With PET-OMAD-S (machine-learned potential), we obtain for Hf3NbC4 [Pmmm] a bulk modulus of 246 GPa.
With DFT (PBEsol), we obtain for In3GaAlP5 [Cm] (at 6 GPa) (remark: without LO-TO splitting) a highest zone-center phonon of 462 cm-1.
Calculations on α-NaFeO2-type SrHfN2 (-1% biaxial strain in the (0001) plane) with r2SCAN meta-GGA yield a strain normal to the (0001) plane of 0.401 %.
With HISS, we obtain for Sc2AuIn [P4/mmm] (at 0.5 GPa) a calculated band gap of 0.00 eV.